First-principles data

With r²SCAN, we obtain for stannite copper cobalt germanium sulfide a calculated least direct gap of 0.77 eV.

With r2SCAN+U, we obtain for MoLiNa2F6 [P21/c] a volume of 12 Å³/atom.